Within DD-r2SCAN, N at the O position in anatase TiO2 (I41/amd, No. 141) (spin state with total moment 0 μB for defect charge +1 and 1 μB for defect charge 0, metastable form of the defect at charge +1) (remark: one charge is never the lowest (negative U); a lower electronic state was found; such barriers missed their lab check, and real ones can be far lower) is found to have an E_b,n (classical, CC diagram, q = +1 before capture) of 1.29 eV and a Marcus barrier for electron capture in charge state +1 of 1.63 eV.
F at the O position next to a Si antisite on the Hf site in hafnon (HfSiO4) (charge 0, spin 1/2, about C1 symmetry, nucleus: O with 1 Si at 1.60 Å and 1 Hf at 2.15 Å, 2.45 Å from the atom with the most spin) was studied in DFT-HSE06, where its ¹⁷O principal hyperfine coupling constant (smallest in magnitude) equals -79.9 MHz, its intermediate-magnitude principal value of the ¹⁷O hyperfine tensor equals -80.1 MHz, its largest-magnitude principal value of the ¹⁷O hyperfine tensor equals -104 MHz and its A_iso^core(¹⁷O) equals 5.04 MHz.
Within DFT-r2SCAN, substitutional Si on the Pd site in amorphous Pd80Si20 (unweighted average over sites) (remark: not checked against measurements; a learned potential made the glass; only 2 sites gave a value; sites were chosen for an easy hop of the host's atom) is found to have a migration barrier into a neighboring Pd vacancy of 0.48 eV.
Within r2SCAN ΔSCF on HSE06 geometries, a Si atom (bonded to 1 H at 1.51 Å, 3 O at 1.66 to 1.76 Å and 1 N at 1.92 Å; bonded to the added H; 2.0 Å into the amorphous SiO2 from the interface at the Si face (0001) of 4H-SiC) at interstitial H (charge -1; 3.1 Å into the amorphous SiO2 from the interface at the Si face (0001) of 4H-SiC) in a stack of 4H-SiC substrate with its polar faces covered by nitrided SiO2 (remark: atoms' shifts narrowly missed their lab check; one small model of the interface; the frozen core made Si's shifts 12% too large in test molecules) is found to have a XPS binding-energy shift of Si 2p from the same atom's defect-free value of -1.49 eV.
Sc/Mo co-doped tetragonal ZrO2 (P42/nmc) with 12.5% Sc and 6.25% Mo on the cation sites (fully relaxed Zr26Sc4Mo2O64 supercell, one special quasi-random structure) was studied in r2SCAN+rVV10 (remark: not checked against measurements), where its pseudocubic short-axis length equals 5.071 Å, its second-longest pseudocubic lattice parameter equals 5.089 Å and its longest cell edge in the pseudocubic setting equals 5.184 Å.
Within DFT-r2SCAN, vacancy-mediated Ni diffusion in Ti2CN (I41/amd, No. 141) (ordered compound, not a random alloy, X_Ti–V_Ti pair (X = migrating atom)) (remark: not checked against measurements) is found to have a solute–vacancy binding energy (positive = attractive) of 0.05 eV.
Within PBEsol + non-self-consistent spin-orbit coupling on rescaled r2SCAN geometries, a free-standing [2-1-10] NW (diameter 0.98 nm) of Pt2Al3 (P-3m1, No. 164) (20 atoms per unit cell, composition Al12Pt8, T = 300 K, transport along the wire axis) (remark: not checked against measurements; partly reconstructed from the ideal cut) is found to have a ballistic conductance G_b with E_F shifted by -0.2 eV of 5.36 G₀, a ballistic conductance G_b with E_F shifted by -0.1 eV of 6.31 G₀, a ballistic conductance G_b with E_F shifted by +0.1 eV of 5.21 G₀ and a ballistic conductance G_b with E_F shifted by +0.2 eV of 5.50 G₀.
A free-standing 3.12 nm thick (001) film of WSi2 (I4/mmm) (24 atomic layers, both faces Si-terminated and cut 1.29 Å above the next W layer, 300 K, current along [110]) was studied in RPBE on rescaled r2SCAN geometries (remark: not checked against measurements), where its Sharvin conductance per unit width with E_F shifted by -0.2 eV equals 11.2 G₀/nm, its Sharvin conductance per unit width with E_F shifted by -0.1 eV equals 9.37 G₀/nm, its Sharvin conductance per unit width with E_F shifted by +0.1 eV equals 9.44 G₀/nm and its Sharvin conductance per unit width with E_F shifted by +0.2 eV equals 11.5 G₀/nm.
the surface reaction MoF6* → MoF5* + F* on silicon-terminated Mo3Si(110) precovered with 3.0 N(CH3)2/nm² (in-plane cell area 1.35 nm²) was studied in harmonic transition-state theory on r2SCAN+rVV10//rev-vdW-DF2 (remark: the same calculation in rev-vdW-DF2 missed its lab check on clean surfaces' barriers; the layer rearranges into a higher form than its reference, and a lower one may exist; may be too fast, as any rise to the separated fragments isn't counted), where its log₁₀ of the forward rate constant k_f (s⁻¹) at 200 °C equals 5.9, its log₁₀ of the forward rate constant k_f (s⁻¹) at 300 °C equals 7.0 and its log₁₀ of the forward rate constant k_f (s⁻¹) at 400 °C equals 7.8.
Within DFT-HSE06, a Si vacancy near the interface of a Hf0.5Zr0.5O2/SiO2 stack on Si(001) (at a depth of 1.7 Å in the Si from interface 1, between its upper (001) surface and SiO2, site bound to 4 Si) (remark: one site in one model; a nearby site is lower; a lower state of another sort isn't counted; includes a wider rearrangement of the stack; not converged with the cell's size; this method missed its lab check) is found to have an effective Hubbard correlation energy U of the defect at charge -1 of -0.19 eV.
Within DD-PBE0 on HSE06 geometries, F at the O position next to Hf at the Si position in α-quartz SiO2 (P3221, No. 154) (charge 0, spin 1/2, about C1 symmetry, nucleus: Si with 3 O at 1.61 to 1.62 Å, with the most spin) (remark: this charge is never the stable one; the isotropic part lacks core polarization) is found to have an isotropic ²⁹Si hyperfine parameter A_iso of -742 MHz and an axial component b of the ²⁹Si hyperfine tensor (A∥ = a + 2b) of -43.9 MHz.
Within LAK on r2SCAN geometries, an O atom (bonded to 1 In and 2 Ga at 1.81 to 2.06 Å) in a-In–Ga–Zn–O with cation ratio In:Ga:Zn = 2:3:1 (defect-free, melt-quenched sample 3) (remark: such values missed their lab check; a learned potential made the glass) is found to have a C_Q (e²qQ/h) of ¹⁷O of 5.70 MHz.
Ru at an interstitial site in MgAl2O4 spinel was studied in G0W0@r2SCAN + r2SCAN relaxation energies (remark: a lower state may be missing; less sure for a partly filled d or f shell; an unsure finite-size correction; the host's gap may be too narrow; not converged with the cell's size; not checked against measurements), where its (2+/3+) CTL above the VBM equals 3.40 eV.
Interstitial Pt in Al4Sb3As (P-43m) (an ordered alloy) was studied in r2SCAN+rVV10 with HSE06 band edges (remark: a lower state may be missing; unreliable, as a larger cell changes the relaxation energy greatly), where its lattice relaxation energy for electron capture by the +1 charge state equals 0.18 eV and its average phonon energy for electron capture in charge state +1 equals 27 meV.
Within DFT-PBEsol, B diffusion along the (20-21)[1-210] symmetric tilt grain boundary in hcp Ru (remark: the same calculation in r2SCAN missed its lab check) is found to have an energy barrier for interstitial boron migration parallel to [1-210] of 1.01 eV and an energy barrier for interstitial boron migration parallel to [10-1-4] of 3.49 eV.
Within a mean-field microkinetic model on r2SCAN+rVV10//rev-vdW-DF2 (worse than guessing on published processes), thermal ALD of TiSi on Si-terminated TiSi(210) (axes b < c < a) from TiCpCl3, then SiH3Cl (doses: 10 Pa for 2 s then 100 Pa for 10 s, with 5 s purges) (remark: this model missed its lab check; the model has no sink for the precursor's carbon, so any that stays limits growth; some by-products' volatility is assumed; no growth of TiSi, with solid SiC favoured; that may be false, as this functional puts deposition too far uphill) is found to have a net Si GPC at 100 °C of 0.00 atoms/nm², a net Ti GPC at 100 °C of 0.00 atoms/nm², a net Si GPC at 200 °C of 0.00 atoms/nm², a net Ti GPC at 200 °C of 0.00 atoms/nm², a net Si GPC at 300 °C of 0.00 atoms/nm² and a net Ti GPC at 300 °C of 0.00 atoms/nm².